DFT results

Sr8AuP5 in I-4, neutral Sr vacancy (site 2 of 2), 28-atom cell, from the pure elements; DFT (r2SCAN); ΔEf: 3.73 eV
tetragonal RbLiCdS2 in I-4m2, V_{Li}^{0} defect, 25-atom host supercell, chemical potentials taken from the elemental phases; WC (remark: doubtful: it includes the strain energy of another functional's geometry); ΔEf: 3.13 eV
Cs2UO4 in I4/mmm, (100) surface, 4.4 Å film; hybrid DFT (HSE06); computed Eg: 3.65 eV
rhombohedral Sn2Se3 (tin sesquiselenide) in R-3c, (0001) surface, 13.0 Å thick layer; DFT (r2SCAN); IP: 5.04 eV
rhombohedral RbAu3Si in R3; r2SCANh (remark: doubtful); computed largest eigenvalue gap in the neighborhood of the Fermi level: 0.438 eV; computed HOMO-LUMO gap: 0.438 eV
orthorhombic Mg2GaPN4 in Pmn21; DFT-LDA (remark: doubtful: it includes the strain energy of another functional's geometry); formation energy: -1.09 eV/atom
tetragonal Fe2CoPd in P4/mmm; mBEEF; electronic density of states near the Fermi level (within about 0.4 eV): 0.580 states/eV per atom; DOS spin polarization near EF: -58.08 %; maximum spin magnetic moment on a single atom: 3.230 Bohr magnetons
trigonal TaFeB in P31m, C_{B} defect (6-fold site), on 1 of 9 sublattice sites; DFT (PBEsol); a: 5.896 Å; c-axis lattice parameter: 3.177 Å; mean dopant-site bond length (CN = 6): 2.057 Å; relative change in mean atomic volume: -0.401 %
hexagonal MgCN2 (magnesium cyanamide) in P63/mmc, (11-20) surface, 4.9 Å thick layer; r2SCAN+rVV10; IP: 5.10 eV
orthorhombic Rb2PbO3 (110) in Pnma, 7.9 Å thick layer; PBEsol+D3; E_vac − E_CBM: 2.20 eV
tetragonal Cr3Rh4 (100) in I4/mmm, 3.9 Å thick layer; DFT (PBEsol); surface formation energy: 2.85 J m-2
HfZrTa2Si2, (100) thin film, thickness t ≈ 8 Å; DFT (r2SCAN); electronic density of states near the Fermi level (within about 0.2 eV): 0.885 states/eV per atom